Computed values

According to transition-state theory on rev-vdW-DF2//r2SCAN+rVV10, tetrakis(dimethylamido)zirconium adsorbed on amorphous SiO2 with 4.1 OH per 100 Å² of surface (1.45 nm² periodic slab model) (remark: not checked against measurements; one patch of a glass that a learned potential made; the slab has a lower form) has a Arrhenius activation energy of molecular desorption (250 °C) of 1.18 eV, a log10 of the rate constant of molecular desorption in s⁻¹ (150 °C) of 7.1, a log10 of the rate constant of molecular desorption in s⁻¹ (250 °C) of 9.8, a log10 of the rate constant of molecular desorption in s⁻¹ (350 °C) of 11.6 and a log10 of the rate constant of molecular desorption in s⁻¹ (450 °C) of 12.9.